Simulation summary

r2SCAN+rVV10 gives barium ditelluride [#140] an rms atomic displacement of barium per Cartesian direction at 298 K of 0.120 Å and an rms atomic displacement of tellurium per Cartesian direction at 298 K of 0.129 Å. DFT-r2SCAN gives CsIn5S8 (cesium indium sulfide) [#12] an ε_∞ of 6.30, an ε_ion of 16.5, a refractive index of 2.51, a birefringence δ of 0.089, a below-bandgap Fresnel reflectance of 0.185 and an electronic polarizability α_e of 52.1 Å³ per formula unit. HSE06 with spin–orbit coupling gives negative charge carriers (e⁻) in ordered Ba0.2Sr0.8O [#12] a Seebeck coefficient (1e+18 cm⁻³ doping, 600 K) of -601 μV/K, a Seebeck coefficient (1e+19 cm⁻³ doping, 600 K) of -404 μV/K, a Seebeck coefficient (1e+20 cm⁻³ doping, 600 K) of -216 μV/K and a Seebeck coefficient (1e+21 cm⁻³ doping, 600 K) of -72 μV/K. r2SCAN+rVV10 gives MnNb2S6 (manganese niobium sulfide) [#12] (at 300 K) a κ_L along a in a single 100 nm grain of 1.2 W/m-K, a b-axis lattice thermal conductivity of a single 100 nm grain of 17 W/m-K and a lattice thermal conductivity along the c axis within a single 100 nm grain of 5.9 W/m-K. r2SCAN+U gives CaCoF6 [R-3] an rms atomic displacement of calcium per Cartesian direction at 298 K of 0.132 Å, an rms atomic displacement of cobalt per Cartesian direction at 298 K of 0.108 Å and an rms atomic displacement of fluorine per Cartesian direction at 298 K of 0.156 Å. r2SCAN and r2SCAN+rVV10 predicts that AgInSnTe4 [I-4] (remark: signs depend on the cell's orientation) has an electro-optic tensor element r41 of -8.81 pm/V, an electro-optic tensor element r63 of -8.20 pm/V, an electro-optic tensor element r51 of 5.40 pm/V and an electro-optic tensor element r13 of 4.02 pm/V. HSE06 with spin–orbit coupling predicts that p-type transport in tetragonal diarsenic pentoxide (remark: The holes are so heavy that they may hop rather than move in bands, which the calculation assumes) has a Seebeck coefficient (1e+18 cm⁻³ doping, 300 K) of 680 μV/K, a Seebeck coefficient (1e+19 cm⁻³ doping, 300 K) of 482 μV/K, a Seebeck coefficient (1e+20 cm⁻³ doping, 300 K) of 287 μV/K and a Seebeck coefficient (1e+21 cm⁻³ doping, 300 K) of 117 μV/K. r2SCAN+rVV10 predicts that dicesium tetrabromocuprate [#62] has a pressure shift rate of the highest-frequency vibrational mode of 7.7 cm-1/GPa, a Gruneisen parameter of the highest phonon mode of 0.49, a minimum mode Grüneisen parameter for frequencies at or above 50 cm-1 of 0.2 and a bulk modulus of 15 GPa.